Simulation summary

crystal; symmetry; system; theory; remark; result
PtNi8; I4/mmm; spins ferromagnetic; PBEsol; -; "electronic DOS in a window of about ±0.4 eV centered on the Fermi energy 1.501 states/eV per atom; spin polarisation in the vicinity of the Fermi level -61.11 %; largest local magnetic moment (spin contribution) 0.686 Bohr magnetons"
Ag3PSe4; Pmn21; -3% biaxial strain in the (001) plane; r2SCAN; -; volume per atom 23.7 Å³ per atom
CdPb₃SSe₃; Imm2; -; rVV10; doubtful; me* 0.22 m_0
In₂PtGeO₆; R3; ε_[0001] = +3.6%, uniaxial; HSE06; -; volume per atom 12.0 Å³ per atom
AlAgS₂; P3m1; [11̄00], [0001] shear strain component = +1.5%; PBEsol; -; "energy relative to the unstrained structure 0.305 meV/atom; shear stress 0.368 GPa"
Pb₃SiO₅; I4/mcm; in the unit cell of Ba₃SiO₅; TASK; -; calculated minimum vertical band gap 3.113 eV
Nb2P3; C2/m; -; r2SCAN; -; formation energy per atom -0.68 eV atom⁻¹
Cu₂LuO₄; I4₁/a; -; N12; -; magnetic moment per atom 0.13 μ_B/atom
Hg₃SnS₄; P4̄3m; (001) in-plane biaxial strain of -1%; r2SCAN; doubtful; directionally averaged hole effective mass (harmonic mean) 0.945 m_0
Nb₄TiC₄; I4/m; -; PET-MAD-S 1.6 (machine-learned potential); without LO-TO splitting; maximum zone-center phonon frequency (no LO-TO splitting) 676 cm-1
PdPt₇; Fm3̄m; -; HSE06; -; electronic DOS in a window of about ±0.2 eV centered on the Fermi energy 0.998 states/eV per atom
CuSrSeF; P4/nmm; +1.5% (001) biaxial strain, out-of-plane dimension fixed; r2SCAN; -; "photon energy at which the absorption coefficient reaches 10 μm⁻¹ 2.898 eV; spectral reflectance at 589 nm 20.40 %; RI at 589 nm 2.641; optical extinction coefficient at a wavelength of 589 nm 0.120; RI at 193 nm 2.746; optical extinction coefficient at a wavelength of 193 nm 1.711"